Simulation summary

With DFT-HSE06, we obtain for the Mg-La-Ag compound Mg₄LaAg [P4/mmm] (lattice parameters set to Mg₄ScAg values) a lowest Γ-point phonon frequency excluding acoustic modes (imaginary reported as negative) of 76.09 1/cm.